Simulation summary

| Formula | Symmetry | Case | Functional | Remark | Result |
|---|---|---|---|---|---|
| Ag1 S1 Se1 Y1 | P3m1 | 2/2 superlattice | DFT-PBEsol | - | calculated bandgap energy 1.66 eV |
| Ba4GeP | P4/mmm | - | DFT (r2SCAN) | - | density of states within about 0.4 eV of the Fermi energy 0.523 states/eV per atom |
| Al4 Cu1 Pt1 Rh2 | R3̄m | - | DFT (r2SCAN) | - | mean atomic volume 13.4 Å³ per atom |
| Pt2 S2 Se4 Ti1 | Cm | - | r2SCAN+D3(BJ) | - | electron effective mass 0.56 m₀ |
| Ni1 Pd7 | Fm3̄m | - | EAM (force field) | - | compression modulus 192 GPa |
| PbZn2Te3 | Imm2 | - | DFT (LDA) | without LO-TO splitting | highest-frequency Γ mode without LO–TO splitting 191 cm-1 |
| delafossite YCuO₂ | R3̄m | uniaxial [112̄0] strain of +1% | DFT (r2SCAN) | - | low-frequency dielectric constant 10.5 |
| Al1 In5 P4 Sb2 | P3m1 | uniaxial [11̄00] strain of -1.5% | DFT-PBEsol | - | energy relative to the unstrained structure 1.398 meV/atom; σ (uniaxial, tension positive) -1.067 GPa |
| Al4 Cu1 In1 O8 | R3m | - | HSEsol | doubtful | hole effective mass (harmonic mean over directions) 4.836 m₀ |
| Ag1 Al1 Mo3 Nb3 | Pmm2 | - | hybrid DFT (HSE06) | doubtful: it includes the strain energy of another functional's geometry | formation enthalpy 0.08 eV per atom |
| Hg1 Mg1 Se3 Zn1 | P3m1 | - | MACE-MPA-0 (machine-learned potential) | - | lowest optical phonon frequency at Γ (imaginary shown as negative) 28.99 cm-1 |
| Ag2 O4 U1 | I4/mmm | - | r2SCAN+D3(BJ) | - | lowest optical phonon frequency at Γ (imaginary shown as negative) 43.33 cm-1; average high-frequency dielectric constant 5.491; n∞ (orientational average) 2.343 |